W2IrCo5 (Amm2) / DFT-PBEsol / density of states within about 0.2 eV of the Fermi level 0.755 states/eV per atom / spin polarisation near the Fermi level -0.72 % / largest spin moment on one atom 0.514 μB
La₂RuAlO₆ (Fm3̄m) / WC / density of states within about 0.2 eV of the Fermi level 0.393 states/eV per atom / spin polarisation near the Fermi level -30.70 % / largest spin moment on one atom 0.466 μB
Y₂ScNb (Pmm2) / rVV10 / density of states within about 0.2 eV of the Fermi level 1.189 states/eV per atom / mean Fermi velocity 2.371 10⁵ m/s
Y2BiP3 (P-6m2), on the lattice of Y2TlP3 / DFT-PBEsol (remark: doubtful) / density of states within about 0.2 eV of the Fermi level 0.129 states/eV per atom
PbNbO₃ (Pm3̄m) / DFT-PBEsol / density of states within about 0.2 eV of the Fermi level 0.391 states/eV per atom / shear modulus (Hill average) 34.16 GPa / Young's modulus (Hill average) 96.84 GPa / elastic constant C11 348.1 GPa / elastic constant C12 119.8 GPa / elastic constant C44 10.43 GPa
B2 CdAu / DFT-PBE / density of states within about 0.2 eV of the Fermi level 0.258 states/eV per atom
CuIn₂GeO₆ (P6̄m2), -1.2% (0001) biaxial strain / DFT-r2SCAN / density of states within about 0.2 eV of the Fermi level 0.083 states/eV per atom / spin polarisation near the Fermi level -43.47 % / largest spin moment on one atom 0.755 μB / energy relative to the unstrained cell 2.541 meV/atom / mean in-plane stress, positive in tension -2.792 GPa
Fe₂CoNi₂ (I4mm) / DFT-PBEsol (remark: doubtful) / density of states within about 0.2 eV of the Fermi level 0.995 states/eV per atom / spin polarisation near the Fermi level -59.66 %
AlZrCN (P4/mmm), +1.5% (001) biaxial strain / DFT (LDA) / density of states within about 0.2 eV of the Fermi level 0.255 states/eV per atom
WC (P6₃mc), same cell size and shape as WN / DFT-r2SCAN (remark: doubtful) / density of states within about 0.2 eV of the Fermi level 0.207 states/eV per atom
IrPtAu₂ (P6̄m2) / DFT-PBE / density of states within about 0.2 eV of the Fermi level 1.256 states/eV per atom / mean Fermi velocity 3.065 10⁵ m/s
CoSnO₃ (R3̄) / DFT-PBEsol (remark: not the ground state; doubtful) / density of states within about 0.2 eV of the Fermi level 0.447 states/eV per atom
NaCl-type LaS, pressurized to 0.5 GPa / PBE+SOC / density of states within about 0.2 eV of the Fermi level 0.546 states/eV per atom / mean Fermi velocity 7.236 10⁵ m/s
WMo (Ama2), under uniaxial strain of -1.2% in the [010] direction / TPSS (remark: doubtful) / density of states within about 0.2 eV of the Fermi level 0.428 states/eV per atom
Al₂NP (R3̄m) / BLYP / density of states within about 0.2 eV of the Fermi level 0.191 states/eV per atom / mean Fermi velocity 7.761 10⁵ m/s
WNbMo2 (Imm2), on the lattice of TiNbMo2 / DFT-PBEsol / density of states within about 0.2 eV of the Fermi level 0.466 states/eV per atom / mean Fermi velocity 7.564 10⁵ m/s / Drude plasma energy (mean over directions) 7.478 eV / resistivity times mean free path, ρλ (mean over directions) 7.947 10⁻¹⁶ Ω m²
SbTe (P63/mmc), started as wurtzite / DFT-PBEsol / density of states within about 0.2 eV of the Fermi level 0.722 states/eV per atom / mean Fermi velocity 5.154 10⁵ m/s / energy relative to the P-3m1 structure 332.9 meV/atom
MoVS₂Se₂ (P6̄m2), +0.75% (0001) biaxial strain / PBE+rVV10L / density of states within about 0.2 eV of the Fermi level 0.417 states/eV per atom / spin polarisation near the Fermi level -49.04 % / largest spin moment on one atom 0.661 μB
MgPd₃ (Cmmm), under uniaxial strain of -3.6% in the [001] direction / DFT-PBE (remark: doubtful: the average over energy may be far from the value at the Fermi level itself, and can even change the other way) / density of states within about 0.2 eV of the Fermi level 0.738 states/eV per atom / mean Fermi velocity 4.039 10⁵ m/s
MoAg (Cmmm), under uniaxial strain of -2% in the [001] direction / DFT-PBEsol / density of states within about 0.2 eV of the Fermi level 0.725 states/eV per atom / mean Fermi velocity 5.629 10⁵ m/s / energy relative to the unstrained cell 4.126 meV/atom / uniaxial stress, positive in tension -3.968 GPa
Ru₂Cu (I4/mcm), same cell size and shape as Co₂Cu / DFT-PBE / density of states within about 0.2 eV of the Fermi level 1.075 states/eV per atom
Pt₂CuAl (P4/mmm) / DFT (LDA) / density of states within about 0.2 eV of the Fermi level 0.179 states/eV per atom / mean Fermi velocity 6.018 10⁵ m/s
SrTiPt2Ga2 (Imm2), at 0.5 GPa / DFT-PBEsol / density of states within about 0.2 eV of the Fermi level 0.691 states/eV per atom
SnMoSe₄ (P6̄m2) / DFT (LDA) / density of states within about 0.2 eV of the Fermi level 0.323 states/eV per atom